Calculated properties

orthorhombic AlGa2N3 (Imm2) was studied in r2SCAN meta-GGA, where its aa component of the lattice thermal conductivity tensor at 300 K (BTE with r2SCAN force constants) equals 149.86 W/m-K, its r2SCAN lattice thermal conductivity κ_L in the b direction at 300 K from the phonon Boltzmann equation equals 114.26 W/m-K, its lattice thermal conductivity along the c axis at 300 K (BTE, r2SCAN) equals 116.96 W/m-K, its phonon mean free path at which the normalized cumulative κ_L reaches 0.5 (BTE with r2SCAN, T = 300 K) equals 376.7 nm, its isotope-pure κ_ph at T = 300 K, averaged over directions (BTE, r2SCAN) equals 137.05 W/m-K and its relative weight of four-phonon processes in the scattering of heat-conducting phonons at 300 K (r2SCAN Boltzmann transport) equals 2.5 %.
beta-LaSc3(BO3)4 (R32) was studied in r2SCAN meta-GGA, where its aa component of the lattice thermal conductivity tensor at 300 K (BTE with r2SCAN force constants) equals 2.88 W/m-K, its r2SCAN lattice thermal conductivity κ_L in the b direction at 300 K from the phonon Boltzmann equation equals 2.88 W/m-K, its lattice thermal conductivity along the c axis at 300 K (BTE, r2SCAN) equals 2.88 W/m-K, its phonon mean free path at which the normalized cumulative κ_L reaches 0.5 (BTE with r2SCAN, T = 300 K) equals 5.5 nm, its isotope-pure κ_ph at T = 300 K, averaged over directions (BTE, r2SCAN) equals 2.92 W/m-K and its relative weight of four-phonon processes in the scattering of heat-conducting phonons at 300 K (r2SCAN Boltzmann transport) equals 28.0 %. In experiments on LaSc3(BO3)4 (monoclinic, C2/c), the thermal conductivity is 3.2 W/(m K) (single crystal, 300 K, undoped).
Within r2SCAN+rVV10, SrGaGeH (P3m1) is found to have an aa component of the lattice thermal conductivity tensor at 300 K (BTE with r2SCAN force constants) of 10.81 W/m-K, a r2SCAN lattice thermal conductivity κ_L in the b direction at 300 K from the phonon Boltzmann equation of 10.81 W/m-K, a lattice thermal conductivity along the c axis at 300 K (BTE, r2SCAN) of 6.67 W/m-K, a phonon mean free path at which the normalized cumulative κ_L reaches 0.5 (BTE with r2SCAN, T = 300 K) of 30.6 nm, an isotope-pure κ_ph at T = 300 K, averaged over directions (BTE, r2SCAN) of 9.74 W/m-K and a relative weight of four-phonon processes in the scattering of heat-conducting phonons at 300 K (r2SCAN Boltzmann transport) of 8.6 %.
Within r2SCAN meta-GGA, Ba3Co(CN)3 (P63/m) is found to have an aa component of the lattice thermal conductivity tensor at 300 K (BTE with r2SCAN force constants) of 2.08 W/m-K, a r2SCAN lattice thermal conductivity κ_L in the b direction at 300 K from the phonon Boltzmann equation of 2.08 W/m-K, a lattice thermal conductivity along the c axis at 300 K (BTE, r2SCAN) of 4.18 W/m-K, a phonon mean free path at which the normalized cumulative κ_L reaches 0.5 (BTE with r2SCAN, T = 300 K) of 43.7 nm, an isotope-pure κ_ph at T = 300 K, averaged over directions (BTE, r2SCAN) of 2.79 W/m-K and a relative weight of four-phonon processes in the scattering of heat-conducting phonons at 300 K (r2SCAN Boltzmann transport) of 16.4 %.